DFT results

r²SCAN+rVV10 on rescaled rev-vdW-DF2 geometries predicts that Sb substituting for one Rh atom at a depth of 4.3 Å in Rh(111) (remark: the same calculation in rev-vdW-DF2 missed its lab check on pure metals; the slab may have a lower magnetic state) has an energy change on replacing one rhodium atom with antimony drawn from gaseous SbH$_3$ less 3/2 H$_2$, the removed atom going to solid rhodium of -1.77 eV. BEEF-vdW on rescaled rev-vdW-DF2 geometries predicts that substitutional Zn at the Ni site 0.3 Å below the Ni/Si-terminated NiSi(111) surface (lattice parameters b < a < c, Zn moves off the lattice site on relaxation) (remark: the same calculation in rev-vdW-DF2 missed its lab check on pure metals) has a substitution energy of Zn for Ni relative to solid Zn and ferromagnetic bulk Ni of 0.83 eV and a ΔE$_{seg}$ (this site minus the equivalent site at 4.0 Å depth) of -1.19 eV. rev-vdW-DF2 predicts that the Si-terminated tetragonal MoSi$_2$(112) surface with one Si atom at 2.5 Å depth replaced by Ag (remark: this method missed its lab check on pure metals) has a substitution energy E$_{sub}$ (Ag on the Si site, elemental solid reference states) of 2.78 eV and a ΔE$_{seg}$ (this site minus the equivalent site at 4.4 Å depth) of -0.14 eV. RPBE on rescaled rev-vdW-DF2 geometries gives hafnium incorporated at one Si lattice site 1.5 Å beneath the CoSi$_2$(111) surface (Si-terminated) (remark: the same calculation in rev-vdW-DF2 missed its lab check on pure metals; the thin clean slab is slightly more stable with its upper planes slid) a substitution energy E$_{sub}$ (Hf on the Si site, elemental solid reference states) of 0.40 eV and a ΔE$_{seg}$ (this site minus the equivalent site at 6.1 Å depth) of -0.02 eV. RPBE on rescaled rev-vdW-DF2 geometries predicts that substitutional F at the Al site 2.1 Å below the Al/Ru-terminated RuAl(110) surface (remark: the same calculation in rev-vdW-DF2 missed its lab check on pure metals) has a F-for-Al substitutional energy with μ(F) = E(HF, gas) − ½E(H$_2$, gas) and μ(Al) = E(solid Al) per atom of 5.82 eV and a ΔE$_{seg}$ (this site minus the equivalent site at 4.2 Å depth) of -0.19 eV. r²SCAN+rVV10 on rescaled rev-vdW-DF2 geometries gives Sb in place of one Cu atom 4.1 Å below the Cu(111) surface (remark: the same calculation in rev-vdW-DF2 missed its lab check on pure metals) an energy change on replacing one copper atom with antimony drawn from gaseous SbH$_3$ less 3/2 H$_2$, the removed atom going to solid copper of -0.59 eV. rev-vdW-DF2 predicts that Ge in place of one Mo atom 4.6 Å below the Mo(100) surface (remark: this method missed its lab check on pure metals) has a substitution energy E$_{sub}$ (Ge on the Mo site, elemental solid reference states) of 0.43 eV. r²SCAN+rVV10 on rescaled rev-vdW-DF2 geometries predicts that substitutional W on one Si site 3.1 Å below the Si-terminated C54-TiSi$_2$(111) surface (shortest axis a, longest axis c) (remark: the same calculation in rev-vdW-DF2 missed its lab check on pure metals; the clean surface is partly reconstructed) has a substitution energy E$_{sub}$ (W on the Si site, elemental solid reference states) of 1.43 eV and a ΔE$_{seg}$ (this site minus the equivalent site at 4.4 Å depth) of -0.58 eV. BEEF-vdW on rescaled rev-vdW-DF2 geometries gives N substituting for one Ru atom at a depth of 0.3 Å in Ru(10$\bar{1}$1) (N moves off-site on relaxation) (remark: the same calculation in rev-vdW-DF2 missed its lab check on pure metals) an energy change on replacing one ruthenium atom with nitrogen drawn from gaseous NH$_3$ less 3/2 H$_2$, the removed atom going to solid ruthenium of 1.28 eV and a ΔE$_{seg}$ (this site minus the equivalent site at 4.4 Å depth) of -2.89 eV. RPBE on rescaled rev-vdW-DF2 geometries gives one boron atom incorporated on the tungsten sublattice of tetragonal WSi$_2$ at 5.1 Å below the silicon-terminated (112) face (B moves off-site on relaxation) (remark: the same calculation in rev-vdW-DF2 missed its lab check on pure metals) an energy change on replacing one tungsten atom with boron drawn from gaseous BH$_3$ less 3/2 H$_2$, the removed atom going to solid tungsten of 3.59 eV. r²SCAN+rVV10 on rescaled rev-vdW-DF2 geometries predicts that substitutional Ge at the Al site 2.1 Å below the Al/Ni-terminated NiAl(110) surface (remark: the same calculation in rev-vdW-DF2 missed its lab check on pure metals) has a substitution energy E$_{sub}$ (Ge on the Al site, elemental solid reference states) of 0.96 eV and a ΔE$_{seg}$ (this site minus the equivalent site at 4.2 Å depth) of -0.14 eV. RPBE on rescaled rev-vdW-DF2 geometries predicts that Mg in place of one Ti atom 1.3 Å below the Al-terminated Al3Ti(110) surface (remark: the same calculation in rev-vdW-DF2 missed its lab check on pure metals) has a substitution energy E$_{sub}$ (Mg on the Ti site, elemental solid reference states) of 1.52 eV and a ΔE$_{seg}$ (this site minus the equivalent site at 4.0 Å depth) of 0.04 eV.